First-principles data

* CsRb3Cd2Pb2 (Pm, #6): GGA-PBEsol volume 42.5 A^3/atom
* La2AuCu4Sn3 (C222, #21), substitutional iron impurity at the copper site (site 1 of 3), 1 in every 12 substituted: GGA-PBEsol substitution energy E_sub 0.77 eV
* Ni2Cu (110) surface (C2/c, #15), thickness t = 10.7 Å: r²SCAN (remark: doubtful) γ_surf 2.20 J m-2
* V2Se3 (Cm, #8): r²SCAN (remark: doubtful: a missing or small moment may come from starting with too little spin, or none) enthalpy of formation -0.76 eV/atom
* GaSi3C3N (Pm, #6): HSE average distance from Si to its 4 nearest neighbors 1.865 angstrom
* AuCu3Zn4 (P4/mmm, #123): HSE electronic DOS in a window of about ±0.4 eV centered on the Fermi energy 0.205 states/eV per atom
* HfZrCoNi (110) surface (Amm2, #38), thickness t = 7.6 Å: GGA-PBEsol workfunction 4.08 eV
* Na2ZnPH (P21/m, #11): r²SCAN electron effective mass 0.55 m_e